First-principles data

- Ti₃TaIn₂C₂ (space group P3m1, no. 156): r²SCAN magnetic moment per atom 0.00 μB per atom
- barium hexaselenodiphosphate(IV) (Ba₂P₂Se₆) (space group P2₁/c, no. 14): r²SCAN magnetic moment per atom 0.00 μB per atom
- YScCo₄Si₂B₂ (space group P4/mmm, no. 123): r²SCAN magnetic moment per atom 0.00 μB per atom
- RbNaMg₂F₆ (space group R3, no. 146): r²SCAN magnetic moment per atom 0.00 μB per atom
- SrYB₄ (space group P6/mmm, no. 191): r²SCAN magnetic moment per atom 0.00 μB per atom
- GaAlN2 (space group P3m1): r2SCAN+D4 magnetic moment per atom 0.00 μB per atom
- AgMgInI₆ (space group R3, no. 146): optB86b-vdW magnetic moment per atom 0.00 μB per atom
- MgPd₃In₂ (space group P6/mmm, no. 191): GGA-PBEsol magnetic moment per atom 0.00 μB per atom
- LuNiBN (space group P4/nmm, no. 129): r²SCAN magnetic moment per atom 0.00 μB per atom
- Sr₂ThS₃ (space group C2/m, no. 12): r²SCAN magnetic moment per atom 0.00 μB per atom
- Nd₃LuN₄ (space group P4/mmm, no. 123): r²SCAN (remark: 4f moments left out) magnetic moment per atom 0.00 μB per atom
- SnGeSe₂ (space group Cm, no. 8): rev-vdW-DF2 magnetic moment per atom 0.00 μB per atom
- Li₂FeGaTe₄ (space group P4̄m2, no. 115): r2SCAN+rVV10 magnetic moment per atom 0.00 μB per atom
- InSn₂Br₄Cl (space group I4/mcm, no. 140): r²SCAN magnetic moment per atom 0.00 μB per atom
- TlSe-type InGaTe2 (space group I4/mcm): HSE magnetic moment per atom 0.00 μB per atom
- Ta₄BC₃ (space group Cmcm, no. 63): GGA-PBEsol magnetic moment per atom 0.00 μB per atom